{"compound": "LaGeF", "space_group": "Cmcm", "method": "DFT-r2SCAN", "bare conduction-electron plasma energy E_p [eV]": 1.89, "minimum unscreened plasma energy over polarizations [eV]": 0.54, "lowest bulk plasmon energy [eV]": 0.60, "width of the transparency window above the plasmon [eV]": 0.00, "solar energy absorption of an opaque layer [%]": 63, "daylight transmission at 10 nm thickness [%]": 36}
{"compound": "SrRh3Cu2", "space_group": "P6/mmm, no. 191", "method": "DFT-r2SCAN", "bare conduction-electron plasma energy E_p [eV]": 3.71, "minimum unscreened plasma energy over polarizations [eV]": 2.73, "lowest bulk plasmon energy [eV]": 9.19, "−ε′/ε″ (633 nm)": 0.57, "solar energy absorption of an opaque layer [%]": 31, "daylight transmission at 10 nm thickness [%]": 21}
{"compound": "Sr2In4Ga3Al", "space_group": "P-4m2, no. 115", "method": "DFT-r2SCAN", "bare conduction-electron plasma energy E_p [eV]": 3.88, "minimum unscreened plasma energy over polarizations [eV]": 2.41, "lowest bulk plasmon energy [eV]": 11.77, "solar energy absorption of an opaque layer [%]": 38, "daylight transmission at 10 nm thickness [%]": 14, "energy width ΔE of the hyperbolic window [eV]": 0.17}
{"compound": "MgNi5Ga4", "space_group": "P4/mmm, no. 123", "method": "DFT-r2SCAN", "bare conduction-electron plasma energy E_p [eV]": 6.40, "minimum unscreened plasma energy over polarizations [eV]": 5.24, "lowest bulk plasmon energy [eV]": 16.38, "−ε′/ε″ (633 nm)": 0.04, "solar energy absorption of an opaque layer [%]": 39, "daylight transmission at 10 nm thickness [%]": 36}